Simulation summary

At the r²SCAN+rVV10 level, orthorhombic Hf3ZrC2N2 (Pmm2, No. 25) shows a density of states N(E) averaged over approximately EF ± 0.2 eV of 0.176 states/eV per atom. At the r²SCAN level, tetragonal SrHg2Ga2 (I4/mmm, No. 139) shows a density of states N(E) averaged over approximately EF ± 0.2 eV of 0.353 states/eV per atom.